an estimate of Ce³⁺'s light (r2SCAN+U ΔSCF and a learned potential's force constants) run on monoclinic Ca3Li4Si2N6 (space group No. 15) finished: predicted Stokes shift ΔS of the Ce³⁺ activator = 0.24 eV, est. emission FWHM per band (Ce³⁺ doublet, 300 K) = 213 meV
r2SCAN+U run on cubic molybdenum(III) oxide (space group No. 206), (1 1 1) surface finished: adsorption energy E_ads of CO on a surface metal or metalloid cation = -1.05 eV
r²SCAN run on cubic RuErEuH6 (space group No. 216), (1 1 1) surface (remark: on the ErH3 side of (111), next to Er and Eu) finished: r²SCAN co-adsorption energy of adjacent H2 fragments = 0.20 eV
HSE run on triclinic ordered Tl4Al2SiTe1.5Se5.5 (space group No. 1) finished: calculated direct gap E_g^dir = 1.24 eV, calculated band gap with SOC = 0.96 eV